Computed values

Crystal; Symmetry; Functional; Energy of formation [eV/atom]
tetragonal CrTi4Ge3; I4/mcm, no. 140; r2SCAN meta-GGA; -0.6
tetragonal Sc2La2SrO7; P4_2/mnm, no. 136; HSE06 hybrid DFT; -3.5